DFT results

Crystal & Symmetry & Theory & V/N [Å³/atom] \\
\hline
zinc tin nitride & Pmc2$_1$, #26 & HSE06 hybrid DFT & 13 \\
BaAs$_3$ & C2/m, #12 & r2SCAN+rVV10 & 27 \\